First-principles data

MgZn2Se3 (space group No. 9) was studied in strained cells' levels (r2SCAN, without spin-orbit coupling), where its electrons' deformation potential equals 5.3 eV.
AsSe2 (space group P21) was studied in strained cells' levels (r2SCAN, without spin-orbit coupling), where its electrons' deformation potential equals 2.6 eV.
arsenopyrite-type RuSbTe (space group P21/c) was studied in strained cells' levels (r2SCAN, without spin-orbit coupling), where its electrons' deformation potential equals 2.4 eV.
CsYZnTe3 (space group Cmcm) was studied in strained cells' levels (r2SCAN, without spin-orbit coupling), where its electrons' deformation potential equals 1.0 eV.
Within strained cells' levels (r2SCAN, without spin-orbit coupling), HgCd2S3 (space group Cc) (temperature: 300, bands: hse06, carriers: electrons, doping: 18) is found to have an electrons' deformation potential of 4.1 eV.
Mg2InSbN4 (space group Pc) (temperature: 900, bands: hse06, carriers: electrons, doping: 19) was studied in strained cells' levels (r2SCAN, without spin-orbit coupling), where its electrons' deformation potential equals 2.0 eV.
Within strained cells' levels (r2SCAN, without spin-orbit coupling), Zn4SeS3 (space group No. 160) is found to have an electrons' deformation potential of 6.6 eV.
Within strained cells' levels (r2SCAN, without spin-orbit coupling), chalcopyrite magnesium silicon arsenide is found to have an electrons' deformation potential of 2.7 eV.
HgZnTe2 (space group No. 122) was studied in strained cells' levels (r2SCAN, without spin-orbit coupling), where its electrons' deformation potential equals 6.5 eV.
orthorhombic bismuth tantalate (temperature: 600, bands: hse06, carriers: electrons, doping: 19) was studied in strained cells' levels (r2SCAN, without spin-orbit coupling), where its electrons' deformation potential equals 1.6 eV.